Computed values

PBEsol run on ilmenite NiO3Ti [R-3], Ni-site Mg, 1/8 substitution (remark: not the ground state) finished: net spin magnetization integrated over the cell = 14 Bohr magnetons, maximum spin magnetic moment on a single atom = 1.508 Bohr magnetons
TASK run on argyrodite BrLi6O5P, neutral O self-interstitial, periodic cell with 52 atoms finished: net spin magnetization integrated over the cell = 2 Bohr magnetons, maximum spin magnetic moment on a single atom = 1.297 Bohr magnetons
vdW-DF-cx run on half-Heusler TiRhSb [F-43m], Sc substituting for Ti, 1 in 8 (remark: doubtful) finished: net spin magnetization integrated over the cell = 0.336 Bohr magnetons, maximum spin magnetic moment on a single atom = 0.038 Bohr magnetons
r2SCAN run on monoclinic AsCs2Tl [P21/m], Tl-site Hg, 25% Hg substitution (remark: doubtful: the moment doesn't fit the electron count, so bands are partly filled on this k-mesh) finished: net spin magnetization integrated over the cell = 0.595 Bohr magnetons, maximum spin magnetic moment on a single atom = 0.049 Bohr magnetons
PBEsol run on cubic Br6Rb2Re [Fm-3m], neutral missing Re atom, periodic cell with 36 atoms (remark: not the ground state) finished: net spin magnetization integrated over the cell = 5 Bohr magnetons, maximum spin magnetic moment on a single atom = 1.421 Bohr magnetons
HISS run on trigonal Co7Fe5 [P3m1], Co-site Mn (site 7 of 7), 14.3% Mn substitution finished: net spin magnetization integrated over the cell = 30.36 Bohr magnetons, maximum spin magnetic moment on a single atom = 4.018 Bohr magnetons
r²SCAN+D3(BJ)-ATM run on kesterite Cu2S4SnZn, Sn-site Be, 1/4 substitution (remark: doubtful: the moment doesn't fit the electron count, so bands are partly filled on this k-mesh) finished: net spin magnetization integrated over the cell = 0.803 Bohr magnetons, maximum spin magnetic moment on a single atom = 0.099 Bohr magnetons
r²SCAN+rVV10 run on K2NiF4-type Ca2O4Si, Si-site W, 1/5 substitution finished: net spin magnetization integrated over the cell = 2 Bohr magnetons, maximum spin magnetic moment on a single atom = 0.981 Bohr magnetons
r²SCAN+D3(BJ)-ATM run on cubic ClCuH3N [I213], neutral missing N atom, periodic cell with 48 atoms finished: net spin magnetization integrated over the cell = 1 Bohr magnetons, maximum spin magnetic moment on a single atom = 0.134 Bohr magnetons
r²SCAN+D4 run on Na2BaMgP2O8 [P-3], N substituting for O (5-fold site), 1 in 24 finished: net spin magnetization integrated over the cell = 1 Bohr magnetons, maximum spin magnetic moment on a single atom = 0.548 Bohr magnetons
mTASK run on hexagonal La4MnOSe6 [P63mc], La-site Sr (site 1 of 2), 1/8 substitution finished: net spin magnetization integrated over the cell = 9 Bohr magnetons, maximum spin magnetic moment on a single atom = 4.538 Bohr magnetons
r2SCAN run on Mo5S7SeTe2, Te-site I (site 2 of 2) in a sheet, 25% I substitution finished: net spin magnetization integrated over the cell = 1 Bohr magnetons, maximum spin magnetic moment on a single atom = 0.418 Bohr magnetons